According to DFT (r2SCAN), In3Al2N4As (11-20) (space group R3m) (slab thickness = 7.0 Å) has an electron affinity of 4.5 eV.

At the hybrid DFT (HSE06) level, Al2C (11-20) (space group P6_3/mmc) (slab thickness = 9.3 Å) shows an electron affinity of 3.9 eV.

At the DFT (r2SCAN) level, the (100) surface of RbCl3 (space group P-1) (5.5 Å film) shows an electron affinity of 4.3 eV.

According to DFT (LDA), a sheet of W2SeTe3 (space group Pmc21) (2 layers) (remark: doubtful) has an electron affinity of 3.7 eV.

At the DFT (r2SCAN) level, a (010) film of CsRbTlBi (about 9 Å thick (on the ordered crystal's own axes), with K for the outermost Rb) shows an electron affinity of 2.0 eV.

At the vdW-DF3-opt2 level, bismuth indate (001) (space group Pnma) (slab thickness = 11.2 Å) shows an electron affinity of 3.0 eV.

According to HSEsol, the (10-10) surface of CdGa2HfO6 (space group P-3m1) (5.9 Å film) has an electron affinity of 3.7 eV.

At the TASK level, Rb2LiIrH6 (11-20) (space group P-3m1) (slab thickness = 8.9 Å) shows an electron affinity of 0.4 eV.

According to N12-SX, a free-standing 2D crystal of ordered Hf0.25Zr0.75S2 has an electron affinity of 4.9 eV.

At the rVV10 level, a free-standing 2D crystal of Sn2ZnO3 (space group Pmn2_1) (N = 2 layers) shows an electron affinity of 3.5 eV.

At the DFT-PBEsol level, the (111) surface of K2Po (space group Fm-3m) (9.6 Å film) shows an electron affinity of 1.8 eV.

At the HISS+SOC level, the (110) surface of RbAg3Te2 (space group C2/m) (8.7 Å film) shows an electron affinity of 2.6 eV.

At the r²SCAN+SOC level, Li2UTe3 (010) (space group C2/m) (slab thickness = 6.4 Å) shows an electron affinity of 4.2 eV.

According to HISS, BaThSb2 (11-20) (space group R-3m) (slab thickness = 9.2 Å) has an electron affinity of 3.1 eV.

According to HISS+SOC, BaBiS2F (100) (space group P4/nmm) (slab thickness = 8.4 Å) has an electron affinity of 4.0 eV.

According to DFT (r2SCAN), the (100) surface of RaAgSF (space group P4/nmm) (8.6 Å film) has an electron affinity of 2.2 eV.